[r²SCAN] tetragonal Hf3VPd12 intermetallic [P4/mmm]: states at the Fermi level per eV per atom of its element (Hf 5d) = 0.14, states at the Fermi level per eV per atom of its element (V 3d) = 0.94, states at the Fermi level per eV per atom of its element (Pd 4d) = 0.049
[r2SCAN+rVV10] monoclinic AgTeCl [C2/m]: states at the Fermi level per eV per atom of its element (Ag 4d) = 0.18, states at the Fermi level per eV per atom of its element (Te 5s) = 0.006, states at the Fermi level per eV per atom of its element (Te 5p) = 0.65, states at the Fermi level per eV per atom of its element (Cl 3p) = 0.15
[r²SCAN] trigonal LaAu2Ga2Sn intermetallic [P-3m1]: states at the Fermi level per eV per atom of its element (La 5d) = 0.58, states at the Fermi level per eV per atom of its element (La 4f) = 0.11, states at the Fermi level per eV per atom of its element (Au 5d) = 0.088, states at the Fermi level per eV per atom of its element (Ga 4s) = 0.046, states at the Fermi level per eV per atom of its element (Ga 4p) = 0.37, states at the Fermi level per eV per atom of its element (Sn 5s) = 0.12
[r²SCAN] tetragonal PdAu6Zn intermetallic [I4/mmm]: states at the Fermi level per eV per atom of its element (Pd 4d) = 0.25, states at the Fermi level per eV per atom of its element (Au 5d) = 0.096, states at the Fermi level per eV per atom of its element (Zn 3d) = 0.007
[r²SCAN] monoclinic Fe6Rh5Pt intermetallic [P2/m]: states at the Fermi level per eV per atom of its element (Fe 3d) = 0.99, states at the Fermi level per eV per atom of its element (Rh 4d) = 0.29, states at the Fermi level per eV per atom of its element (Pt 5d) = 0.30
[r²SCAN] tetragonal PtGa5 intermetallic [I4/mcm]: states at the Fermi level per eV per atom of its element (Pt 5d) = 0.061, states at the Fermi level per eV per atom of its element (Ga 4s) = 0.037, states at the Fermi level per eV per atom of its element (Ga 4p) = 0.10
[r²SCAN] tetragonal ZrPt5Sb (zirconium platinum antimonide) [P4/mmm]: states at the Fermi level per eV per atom of its element (Zr 4d) = 0.39, states at the Fermi level per eV per atom of its element (Pt 5d) = 0.29, states at the Fermi level per eV per atom of its element (Sb 5s) = 0.12, states at the Fermi level per eV per atom of its element (Sb 5p) = 0.24
[r²SCAN] orthorhombic Ca2IrPtSn4 intermetallic [Amm2]: states at the Fermi level per eV per atom of its element (Ca 3d) = 0.22, states at the Fermi level per eV per atom of its element (Ir 5d) = 0.44, states at the Fermi level per eV per atom of its element (Pt 5d) = 0.21, states at the Fermi level per eV per atom of its element (Sn 5s) = 0.085, states at the Fermi level per eV per atom of its element (Sn 5p) = 0.28
[r²SCAN] cubic Ta2CrMn intermetallic [Fm-3m]: states at the Fermi level per eV per atom of its element (Ta 5d) = 0.27, states at the Fermi level per eV per atom of its element (Cr 3d) = 0.91, states at the Fermi level per eV per atom of its element (Mn 3d) = 0.53
[r²SCAN] tetragonal SrLa2YFe intermetallic [P4/mmm]: states at the Fermi level per eV per atom of its element (Sr 4d) = 0.59, states at the Fermi level per eV per atom of its element (La 5d) = 0.70, states at the Fermi level per eV per atom of its element (La 4f) = 0.076, states at the Fermi level per eV per atom of its element (Y 4d) = 0.80, states at the Fermi level per eV per atom of its element (Fe 3d) = 0.28
[r²SCAN] cubic MgTiNiPt intermetallic [F-43m]: states at the Fermi level per eV per atom of its element (Ti 3d) = 0.50, states at the Fermi level per eV per atom of its element (Ni 3d) = 0.26, states at the Fermi level per eV per atom of its element (Pt 5d) = 0.16
[r²SCAN] orthorhombic Pd8Sn2Sb (palladium tin antimonide) [Immm]: states at the Fermi level per eV per atom of its element (Pd 4d) = 0.27, states at the Fermi level per eV per atom of its element (Sn 5s) = 0.066, states at the Fermi level per eV per atom of its element (Sn 5p) = 0.34, states at the Fermi level per eV per atom of its element (Sb 5s) = 0.056, states at the Fermi level per eV per atom of its element (Sb 5p) = 0.69
[r²SCAN] cubic Ga2Sn intermetallic [Fd-3m]: states at the Fermi level per eV per atom of its element (Ga 4s) = 0.12, states at the Fermi level per eV per atom of its element (Ga 4p) = 0.28, states at the Fermi level per eV per atom of its element (Sn 5s) = 0.093, states at the Fermi level per eV per atom of its element (Sn 5p) = 0.41
[r²SCAN] orthorhombic CoNiPt intermetallic [Imm2]: states at the Fermi level per eV per atom of its element (Co 3d) = 0.87, states at the Fermi level per eV per atom of its element (Ni 3d) = 0.65, states at the Fermi level per eV per atom of its element (Pt 5d) = 0.31
[r²SCAN] cubic Sr2YIrO6 (strontium yttrium iridium oxide) [Fm-3m]: states at the Fermi level per eV per atom of its element (Sr 4d) = 0.050, states at the Fermi level per eV per atom of its element (Y 4d) = 0.090, states at the Fermi level per eV per atom of its element (Ir 5d) = 1.58, states at the Fermi level per eV per atom of its element (O 2p) = 0.16
[r²SCAN] cubic HfFeNiAl intermetallic [F-43m]: states at the Fermi level per eV per atom of its element (Hf 5d) = 0.36, states at the Fermi level per eV per atom of its element (Fe 3d) = 0.58, states at the Fermi level per eV per atom of its element (Ni 3d) = 0.39, states at the Fermi level per eV per atom of its element (Al 3p) = 0.21
[r²SCAN] tetragonal La4Mg intermetallic [I4/m]: states at the Fermi level per eV per atom of its element (La 5d) = 1.20, states at the Fermi level per eV per atom of its element (La 4f) = 0.11
[r²SCAN] YRh2Ge [I4/mmm]: states at the Fermi level per eV per atom of its element (Y 4d) = 0.21, states at the Fermi level per eV per atom of its element (Rh 4d) = 0.25, states at the Fermi level per eV per atom of its element (Ge 4s) = 0.017, states at the Fermi level per eV per atom of its element (Ge 4p) = 0.24
[r²SCAN] monoclinic Pt6Si5 (platinum silicide) [P2_1/m]: states at the Fermi level per eV per atom of its element (Pt 5d) = 0.077, states at the Fermi level per eV per atom of its element (Si 3p) = 0.12
[r²SCAN] Zr2Co3Ni [R-3m]: states at the Fermi level per eV per atom of its element (Zr 4d) = 0.95, states at the Fermi level per eV per atom of its element (Co 3d) = 0.69, states at the Fermi level per eV per atom of its element (Ni 3d) = 0.48
[r²SCAN] tetragonal Ca2Zn5Si3 (calcium zinc silicide) [P-4m2]: states at the Fermi level per eV per atom of its element (Ca 3d) = 0.39, states at the Fermi level per eV per atom of its element (Zn 3d) = 0.008, states at the Fermi level per eV per atom of its element (Si 3p) = 0.23
[r²SCAN] monoclinic ZnAs4 (zinc arsenide) [P2_1/c]: states at the Fermi level per eV per atom of its element (Zn 3d) = 0.002, states at the Fermi level per eV per atom of its element (As 4s) = 0.002, states at the Fermi level per eV per atom of its element (As 4p) = 0.030
[r²SCAN] orthorhombic HfTi2Ge (hafnium titanium germanide) [Cmcm]: states at the Fermi level per eV per atom of its element (Hf 5d) = 0.69, states at the Fermi level per eV per atom of its element (Ti 3d) = 0.86, states at the Fermi level per eV per atom of its element (Ge 4s) = 0.007, states at the Fermi level per eV per atom of its element (Ge 4p) = 0.12
[r2SCAN+rVV10] orthorhombic CsTa2S4 (cesium tantalum sulfide) [Pnnm]: states at the Fermi level per eV per atom of its element (Ta 5d) = 0.90, states at the Fermi level per eV per atom of its element (S 3p) = 0.093